Computed values

optB88-vdW//rev-vdW-DF2 predicts that the H-transfer step from adsorbed CH3C(O)2CHC(CH)O to the Ru(10-15) surface, CH3C(O)2CHC(CH)O* → CH3C(O)2CC(CH)O* + H* (remark: not checked against measurements) has a reaction energy E_rxn, non-interacting separate adsorbates of -0.25 eV.
r²SCAN gives an O atom (bonded to 2 Ga and 1 Zn; 2.84 Å from the defect) at an O vacancy holding two H (charge +2; as one H on metal and a hydroxyl; the missing O was bonded to 2 In, 1 Ga and 1 Zn; nearest metals Ga at 1.9 Å, In at 2.2 Å, In at 2.6 Å, Zn at 2.6 Å and Zn at 3.5 Å) in low-density amorphous InGaZnO4 (4.75 g/cm³) (remark: not checked against measurements; a learned potential made the glass; without the cell's charged background, about 0.2 eV higher per unit of positive charge; with the core hole its sign may differ) an initial-state contribution to the O 1s binding energy shift from the average over O atoms in the defect-free film of 0.60 eV and a defect-induced initial-state shift in the O 1s binding energy of the same atom of 0.09 eV.
r2SCAN+rVV10 predicts that InMe3 adsorbed on amorphous SiO2 with 2.1 OSiMe3 and 2.1 OH per nm² (coverage 0.69 per nm², intact) (remark: distant slab atoms move, so it may depend on the cell's size; one small patch, and a learned potential made the glass; the surface is metastable, as it has a lower form) has a shortest In(adsorbate)-O(surface) bond length of 2.44 Å and a largest change in d(In–C) from the free to the adsorbed molecule of 0.015 Å.
BEEF-vdW on rev-vdW-DF2 geometries gives an ordered monolayer of the amine C18H39N (R-NH2 → RNH2*, R = octadecyl) on bare Cu(100) substrate (4.51 molecules per nm², 2 per cell) (remark: not checked against measurements) a reaction energy per molecule relative to the uncoated surface and gas-phase molecules (negative = favorable) of -1.49 eV and a Φ_bare of 4.73 eV.
RPBE//r2SCAN+rVV10 predicts that the etch step (*Si)2(*SiH)SiF + H2O(g) → (*Si)2SiF(OH) + *SiH2 (H2O breaking the Si-Si dimer bond) on silicon (100)-(2×1) with a single hydrogen on each dimer atom (1.18 nm² cell) (remark: not checked against measurements) has an E_ads of the reactant prior to reaction (more negative = stronger binding) of 0.04 eV and a ΔE_rxn (separated reactants → product) of -0.46 eV.
optB88-vdW//rev-vdW-DF2 gives MoOF4 adsorbed on Mo(110) (remark: the same calculation in rev-vdW-DF2 missed its lab check) an adsorption energy E_ads (negative = bound) of -3.70 eV and a formation energy taking Mo(s), HF(g), H2O(g) and H2(g) as the reference states of -5.35 eV.
rev-vdW-DF2//r2SCAN+rVV10 gives the reaction Zn(PMe3)* + 2 F* → Zn vacancy + ZnF2(PMe3)(g) at a top Zn atom (originally bonded to 4 F and 1 O) on fluorinated wurtzite ZnO(10-10) with 11.9 F/nm² (1.34 nm² cell) (remark: not checked against measurements; a state may be metastable; the surface is metastable, as it has a lower form) an energy required for desorption of the etch product of 2.38 eV.
harmonic transition-state theory on r2SCAN+rVV10//rev-vdW-DF2 predicts that the surface reaction CH3NH2_ads → CH3_ads + NH2_ads on NiSi2(111), Si termination (remark: the same calculation in rev-vdW-DF2 missed its lab check on barriers) has a log10(k_1/s⁻¹), forward step, T = 200 °C of -6.2, a log10(k_1/s⁻¹), forward step, T = 300 °C of -2.9, a log10(k_1/s⁻¹), forward step, T = 400 °C of -0.5, a log10 of the site-normalized backward rate constant in s⁻¹ at unit coverages, 300 °C of -14.8 and a log10 of the reactive sticking coefficient at 300 °C of -9.1.